First-principles data

MnFeNi2 [P4/mmm], (110) surface, 3.7 Å film
functional: DFT (PBE)
average nearest-neighbor distance: 2.439 angstrom
slab thickness between the outermost nuclei: 2.113 angstrom
shortest nearest-neighbor distance: 2.406 angstrom

AgTlTe [Pnma], I substituting for Te, 1 in 8
functional: r2SCAN meta-GGA
computed widest gap in the density of states around E_F: 0.905 eV
computed electronic gap between occupied and empty levels: 0.000 eV

WSSe [Cm]
functional: PBE+D3(BJ)
unit cell dimension a: 25.59 angstrom
lattice parameter b: 3.214 angstrom
cell length c: 5.562 angstrom

LiAuSn2 [P-3m1]
functional: PET-OMat-S (machine-learned potential)
elastic tensor component C11: 48.82 GPa
elastic tensor component C12: 41.39 GPa
elastic tensor component C13: 10.70 GPa
elastic tensor component C33: 40.77 GPa
elastic tensor component C44: 12.11 GPa

zirconium mononitride (ZrN), (10-10)-oriented film, with a thickness of about 8 Å
functional: DFT (PBEsol)
unit cell dimension a: 3.163 angstrom
lattice parameter b: 5.438 angstrom
average nearest-neighbor distance: 2.223 angstrom
vertical distance between the top and bottom atoms: 6.864 angstrom

ordered W0.5Mo0.5SSe [Cm]
functional: SevenNet-l3i5+D3(BJ) (machine-learned potential)
ΔH_f: -0.8 eV per atom

ordered AlP0.75Sb0.25 [R3m], Ge substitutional on Al (site 4 of 4), 1 out of 16
functional: r2SCAN meta-GGA
substitutional energy: 2.1 eV

ordered Cs0.25Rb0.75H [Pm-3m]
functional: optB88-vdW
V/N: 28 A^3/atom

Pd6Ge2Si [P-6], Ga substituting for Ge (3-fold site), 25% Ga
functional: rSCAN
average DOS within approximately ±0.4 eV of the Fermi level: 0.260 states/eV per atom

ordered Sn0.5Si0.25Ge0.25O2 [Cmmm]
functional: DFT (PBEsol)
unit cell dimension a: 6.362 angstrom
lattice parameter b: 6.491 angstrom
cell length c: 6.021 angstrom
ρ: 6.226 g/cm3
average nearest-neighbor distance: 1.865 angstrom
Sn–neighbour distance averaged over the 6 closest atoms: 2.045 angstrom

SnPtSe4 [P2/m], nanosheet, 1 monolayer
functional: rev-vdW-DF2
electron affinity: 4.8 eV

Fe2CoAl(1 1 0) surface [P4/mmm], 5.7 Å thick layer
functional: DFT (PBE)
net magnetization: 1.6 μB/atom